According to DFT (PBE), W3GeSi5 (Fmm2) (remark: doubtful: it includes the strain energy of another functional's geometry) has a formation energy of -0.2 eV/atom.

According to DFT (PBE), Fe4CoNi2 (R-3m) has a formation energy of 0.0 eV/atom.